When the gas-phase dissociation Ta(NtBu)(OH)⁻ → Ta(NtBu) + OH⁻ is calculated with ωB97M-V//ωB97X-D3(BJ) (remark: not checked against measurements), the energy change on dissociation at 0 K is 4.38 eV.
We ran ωB97M-V//r²SCAN+rVV10 on the etch step (*O)3SiF + H(g) → (*O)2SiF• + *OH (H• breaking the Si-O back bond, from the O side) on amorphous SiO2 with an OH coverage of 4.1 nm⁻² (initial Si site coordination: 1 F at 1.58 Å + 3 O at 1.60/1.61/1.63 Å, A_cell = 1.45 nm²) (remark: r2SCAN+rVV10 missed its lab check on barriers; one patch of a glass that a learned potential made; one site of one small amorphous model; semilocal DFT tends to lower or remove radicals' barriers; the reference surface relaxed to a lower form; the surface is metastable, as it has a lower form) and found that its activation barrier relative to the adsorbed state is 1.64 eV, its transition-state energy vs. reactants at infinite separation is 1.69 eV, its reverse activation energy is 1.80 eV and its largest cumulative energy rise between any state and a later one on the reaction pathway is 1.69 eV.